Computed values

NaLiTiTeO<sub>6</sub> (No. 146)
functional: GGA-PBEsol
second-order elastic constant C<sub>44</sub>: 20.22 GPa
maximum zone-centre vibrational frequency of the computational cell: 687.1 cm⁻¹
energy relative to the composition-weighted average of Na<sub>2</sub>TiTeO<sub>6</sub> and Li<sub>2</sub>TiTeO<sub>6</sub> in their R3 forms: 4.622 meV atom⁻¹
Poisson's ratio (Voigt–Reuss–Hill average): 0.237
polycrystalline longitudinal elastic wave velocity v<sub>l</sub>: 4.868 km/s
isotropic aggregate V<sub>S</sub>: 2.857 km/s

TaSn<sub>3</sub>S<sub>5</sub>TeSe<sub>2</sub> (No. 6)
functional: rVV10
N(E) within ~0.4 eV of E<sub>F</sub>: 0.283 states/eV per atom
G<sub>Hill</sub>: 15.20 GPa
Hill-averaged Young's modulus: 39.18 GPa
maximum zone-centre vibrational frequency of the computational cell: 341.7 cm⁻¹
energy relative to the composition-weighted average of TaSn<sub>3</sub>S<sub>5</sub>Se<sub>3</sub> and TaSn<sub>3</sub>S<sub>5</sub>Te<sub>3</sub> in their Pm forms: 4.231 meV atom⁻¹
Poisson's ratio (Voigt–Reuss–Hill average): 0.289

InGa<sub>3</sub>P<sub>2</sub>Bi<sub>2</sub> (No. 6)
functional: PBEsol+D3(BJ)
N(E) within ~0.2 eV of E<sub>F</sub>: 0.135 states/eV per atom

VMo<sub>2</sub>S<sub>5</sub>Se (No. 156)
functional: DFT-LDA
net magnetization: 0.0 μB per atom